Simulation summary

* H at the Σ9 (221)[1-10] symmetric tilt grain boundary in fcc Cu, at interstitial sites, 2.61 atoms nm⁻² of solute: r²SCAN min. H-Cu interatomic distance, d_min 1.77 Å, net Bader charge of the H solute atom -0.27 e, segregation-induced normal expansion of the grain boundary, relative to the undecorated boundary 0.04 Å